## gas-phase dissociative electron attachment e⁻ + IrCp(C2H4)(CO) → IrCp(CO)⁻ + C2H4
r2SCAN-D4//ωB97X-D3(BJ) results
remark: not checked against measurements
thermochemical threshold energy at 0 K: 1.02 eV

## the gas-phase dissociative ionization e⁻ + GaMe2(OiPr) → GaMe(OiPr) + CH3⁺ + 2 e⁻
ωB97M-V//ωB97X-D3(BJ) results
remark: not checked against measurements
thermochemical threshold energy at 0 K: 12.95 eV